BaCaS2 (P63/mmc), Na substituting for Ca, 1 in 8
functional: r2SCAN
lattice parameter a: 4.247 Å
c lattice constant: 14.16 Å
mean distance between the dopant and its 6 nearest neighbours: 2.978 Å
per-atom volume change ΔV/V$_{0}$: 0.375 %

Mo$_{6}$Ta (R-3), Nb on the Ta site (NbTa), site fraction 1/5
functional: r2SCAN
lattice parameter a: 11.84 Å
c lattice constant: 2.755 Å
mean distance between the dopant and its 8 nearest neighbours: 2.755 Å
per-atom volume change ΔV/V$_{0}$: -0.002 %

KGeF$_{2}$Cl (P2$_{1}$/m)
functional: r2SCAN
lattice parameter a: 5.568 Å
lattice constant b: 5.945 Å
c lattice constant: 7.029 Å

ordered Mg$_{1.5}$Cd$_{0.5}$SnO$_{4}$ (Imm2)
functional: r2SCAN
lattice parameter a: 6.141 Å
lattice constant b: 6.311 Å
c lattice constant: 8.769 Å

4H-SnS2 (P63mc), Y substituting for Sn, 1 in 8
functional: r2SCAN+rVV10
lattice parameter a: 3.709 Å
c lattice constant: 11.58 Å
mean distance between the dopant and its 6 nearest neighbours: 2.691 Å
per-atom volume change ΔV/V$_{0}$: -0.476 %

CuYBaSe$_{3}$ (P2$_{1}$/m)
functional: HSE06
lattice parameter a: 8.805 Å
lattice constant b: 4.161 Å
c lattice constant: 9.233 Å
ρ: 5.363 g/cm³
⟨d$_{NN}$⟩: 2.746 Å
interaxial angle β in the conventional cell: 105.4 deg

Cr$_{8}$WNb$_{3}$ (P3m1)
functional: r2SCAN
lattice parameter a: 4.855 Å
c lattice constant: 7.977 Å

ScCuSnS3 (Cmc21), Cl substituting for S (next to 1 Cu, 2 Sc and 1 Sn), 16.7% Cl
functional: r2SCAN
lattice parameter a: 3.667 Å
lattice constant b: 14.79 Å
c lattice constant: 9.853 Å
mean distance between the dopant and its 4 nearest neighbours: 2.786 Å
per-atom volume change ΔV/V$_{0}$: 7.929 %

Al$_{4}$CuRu$_{3}$ (Pmmm)
functional: r2SCAN
lattice parameter a: 3.058 Å
lattice constant b: 4.130 Å
c lattice constant: 8.333 Å

Al$_{2}$Sr$_{3}$P$_{4}$ (C2/c)
functional: r2SCAN
lattice parameter a: 13.20 Å
lattice constant b: 10.18 Å
c lattice constant: 6.681 Å

IrCr$_{3}$ (Pm-3n), Ta on the Cr site (TaCr), site fraction 1/24
functional: r2SCAN
lattice parameter a: 4.638 Å
mean distance between the dopant and its 14 nearest neighbours: 2.741 Å
per-atom volume change ΔV/V$_{0}$: 1.732 %

CrRh4Ga3 (R-3m)
functional: r2SCAN
lattice parameter a: 4.262 Å
c lattice constant: 20.76 Å

ordered SrAg$_{2}$Te$_{1.5}$S$_{0.5}$ (Amm2)
functional: HSE06
remark: doubtful: two programs disagree under PBEsol
lattice parameter a: 6.132 Å

Al$_{3}$Ta$_{4}$ (P6/mmm)
functional: r2SCAN
lattice parameter a: 5.112 Å
c lattice constant: 5.118 Å

SnIn$_{2}$CdO$_{6}$ (R3)
functional: r2SCAN
lattice parameter a: 5.515 Å
c lattice constant: 14.62 Å

Zr3Ti2S10 (P-1), Se substituting for S (site 2 of 5), 1 in 20
functional: r2SCAN+D3(BJ)
lattice parameter a: 3.584 Å
lattice constant b: 6.852 Å
c lattice constant: 13.65 Å
mean distance between the dopant and its 3 nearest neighbours: 2.634 Å
per-atom volume change ΔV/V$_{0}$: 0.816 %